Computed values

r²SCAN run on Co₂AuCuSn₄ (space group P3̄m1), (112̄0) slab, 10.1 Å thick film finished: surface energy σ = 1.18 J/m2
r²SCAN run on Sr₂CdO₃ (space group Immm), (010) slab, 10.1 Å thick film finished: computed minimum direct band gap = 2.521 eV
r²SCAN run on SrNiH₆ (space group R3̄m) finished: cell parameter a = 4.694 angstrom, c lattice constant = 11.78 angstrom
r²SCAN+D3(BJ) run on BeZnS₂ (space group Pna2₁), (100) slab, 9.3 Å thick film finished: ionization energy = 6.44 eV
r²SCAN run on Pt₂Ag, (112̄0) surface slab, ~12 Å thick ({110} of the parent cubic lattice), outermost Ag replaced by Cu finished: electronic DOS in a window of about ±0.2 eV centered on the Fermi energy = 1.097 states/eV per atom
HSE run on Ti2Ge (space group I4/mcm) (remark: doubtful: it includes the strain energy of another functional's geometry) finished: E_form = -0.63 eV atom⁻¹
r²SCAN run on CaPd₄Sn₂ (space group I4/mcm), cadmium replacing palladium, site fraction 1/16 finished: electronic DOS in a window of about ±0.4 eV centered on the Fermi energy = 0.391 states/eV per atom
LDA run on ScCo (space group Pm3̄m), (110) slab, 6.5 Å thick film (remark: doubtful: it includes the strain energy of another functional's geometry) finished: surface energy σ = 2.07 J/m2